{"compound": "orthorhombic Pd2SnGe", "space_group": "Pmn2_1", "method": "rVV10", "electronic DOS in a window of about ±0.2 eV centered on the Fermi energy [states/eV per atom]": 0.285}
{"compound": "monoclinic Au3In2Ag", "space_group": "C2/m", "system": "external pressure of 2 GPa", "method": "r2SCAN+rVV10", "electronic DOS in a window of about ±0.2 eV centered on the Fermi energy [states/eV per atom]": 0.268}
{"compound": "orthorhombic GeSiCSn", "space_group": "Pmm2", "method": "GGA-PBE", "electronic DOS in a window of about ±0.2 eV centered on the Fermi energy [states/eV per atom]": 0.333, "average band velocity magnitude at EF [10⁵ m/s]": 7.513}
{"compound": "WReO6", "space_group": "P4/mmm", "system": "at 4 GPa", "method": "GGA-PBE", "electronic DOS in a window of about ±0.2 eV centered on the Fermi energy [states/eV per atom]": 0.162}
{"compound": "cubic Y3ScCu4", "space_group": "Im-3m", "system": "ε_biax = +1.5% in the (001) plane", "method": "GGA-PBEsol", "electronic DOS in a window of about ±0.2 eV centered on the Fermi energy [states/eV per atom]": 0.668}
{"compound": "rhombohedral Fe2Co", "space_group": "R32", "system": "ε_biax = -1.5% in the (0001) plane", "method": "GGA-PBEsol", "electronic DOS in a window of about ±0.2 eV centered on the Fermi energy [states/eV per atom]": 1.386, "average in-plane normal stress (+ tensile, − compressive) [GPa]": -11.03}
{"compound": "orthorhombic PdNiGe2", "space_group": "Pmn2_1", "system": "ε_biax = +0.75% in the (001) plane", "method": "GGA-PBEsol", "electronic DOS in a window of about ±0.2 eV centered on the Fermi energy [states/eV per atom]": 0.301, "E_strained − E_unstrained [meV per atom]": 0.870, "average in-plane normal stress (+ tensile, − compressive) [GPa]": 1.462}
{"compound": "tetragonal HgCuAs", "space_group": "P4/nmm", "system": "external pressure of 1.5 GPa", "method": "GGA-PBEsol", "electronic DOS in a window of about ±0.2 eV centered on the Fermi energy [states/eV per atom]": 0.317}
{"compound": "Na4OsN2S", "space_group": "P4/mmm", "method": "GGA-PBEsol", "electronic DOS in a window of about ±0.2 eV centered on the Fermi energy [states/eV per atom]": 0.166}
{"compound": "rhombohedral PtSiCSn", "space_group": "R3m", "system": "in the PbSiCSn lattice", "method": "r2SCAN+rVV10", "remark": "doubtful", "electronic DOS in a window of about ±0.2 eV centered on the Fermi energy [states/eV per atom]": 0.259}
{"compound": "CuCo2AlO4", "space_group": "C2/m", "system": "-1.5% biaxial strain in the (001) plane", "method": "GGA-PBEsol", "electronic DOS in a window of about ±0.2 eV centered on the Fermi energy [states/eV per atom]": 0.328, "E_strained − E_unstrained [meV per atom]": 5.445, "average in-plane normal stress (+ tensile, − compressive) [GPa]": -5.721}
{"compound": "orthorhombic YHf2Zr", "space_group": "Pmm2", "system": "uniaxial strain ∥ [001]: +3.6%, transverse dimensions constant", "method": "GGA-PBE", "electronic DOS in a window of about ±0.2 eV centered on the Fermi energy [states/eV per atom]": 0.919, "average band velocity magnitude at EF [10⁵ m/s]": 2.671, "E_strained − E_unstrained [meV per atom]": 13.32, "stress along the uniaxial loading direction (positive for tension) [GPa]": 4.496}